Simulation summary

When tetragonal TiCrN₂ (P4/mmm) is calculated with MACE-MPA-0 (machine-learned potential), the bulk modulus B0 is 210 GPa.

When Ga4Al4N4As3P (R3m) is calculated with MACE-MPA-0 (machine-learned potential), the bulk modulus B0 is 86 GPa.

When tetragonal ZnSnTe₂ (P4/mmm) is calculated with PBEsol, the bulk modulus B0 is 53 GPa.

We ran SevenNet-l3i5 (machine-learned potential) on tetragonal Sn₃PbSe₂Te₂ (I4/mmm) and found that its bulk modulus B0 is 40 GPa.

We ran MACE-MPA-0 (machine-learned potential) on monoclinic YSc₃In₂P₆ (C2/m) and found that its bulk modulus B0 is 87 GPa.

We ran PBEsol on SnGeSi2O8 (P1) and found that its bulk modulus B0 is 12 GPa.

We ran MACE-MPA-0+D3(BJ) (machine-learned potential) on Mg2Cd6Se4TeS3 (Cm) and found that its bulk modulus B0 is 47 GPa.

We ran PET-OMat-S+D3(BJ) (machine-learned potential) on monoclinic Al₅In₃P₂As₂Sb₄ (Cm) and found that its bulk modulus B0 is 58 GPa.

We ran MACE-MPA-0 (machine-learned potential) on cubic Ba₃EuO₄ (Pm3̄m) and found that its bulk modulus B0 is 70 GPa.

We ran GFN1-xTB (tight binding) on Si3Ge (Fmm2) and found that its bulk modulus B0 is 75 GPa.

When Mg4Ti2SiGeO12 (R3) is calculated with rigid-ion Morse (force field), the bulk modulus B0 is 177 GPa.

When Ag3Zn (C2/m) is calculated with PET-OMat-S (machine-learned potential), the bulk modulus B0 is 88 GPa.

We ran MACE-MPA-0 (machine-learned potential) on monoclinic Sc₂AlN₃ (C2/m) and found that its bulk modulus B0 is 214 GPa.

We ran MACE-MPA-0 (machine-learned potential) on AgAuIn2O4 (P-6m2) and found that its bulk modulus B0 is 102 GPa.

When L12 AgAu3 (Pm-3m) is calculated with PET-OMat-S (machine-learned potential), the bulk modulus B0 is 122 GPa.

We ran MACE-MPA-0 (machine-learned potential) on trigonal SnGe₂Se₂Te (P3m1) and found that its bulk modulus B0 is 29 GPa.